First-principles data

4H-SiC, O–Be complex (O_i–Be_Si), 4H polytype, charge -1, Cs symmetry, local vibrational mode: the 3rd highest of 4, in a phonon gap
functional: DFT-r2SCAN
remark: its lab check passed, but had no case like this
Δω_harm (¹⁶O → ¹⁸O at the defect O): -1.9 1/cm

A-type La2O3, vacancy–Al complex (V_O–Al_La), charge +1, at a 6-fold site of O, C1 but nearly Cs symmetry, local vibrational mode: the 2nd highest of 4, mainly a stretch of O-Al
functional: DFT-r2SCAN
remark: its lab check passed, but had no case like this
harmonic isotopic shift on replacing ¹⁶O with ¹⁸O at a site 1.80 Å from the defect's Al: -19.3 1/cm

GaN, vacancy–Si complex (V_Ga–Si_Ga), charge -1, C1 symmetry, local vibrational mode: the 5th highest of 6 found about its light atoms, in a phonon gap
functional: DFT-r2SCAN
remark: its lab check passed, but had no case like this; the defect has a further local mode, which wasn't calculated
change in harmonic wavenumber when the defect's silicon-28 atom is replaced by silicon-30: -5.8 1/cm

bixbyite In2O3 [Ia-3], N–N complex (N_O–N_O), charge +3, C2 symmetry, local vibrational mode: the only one, mainly a stretch of N-N
functional: DFT-r2SCAN
remark: its lab check passed, but had no case like this
harmonic isotopic shift on replacing both ¹⁴N atoms of the defect with ¹⁵N: -61.7 1/cm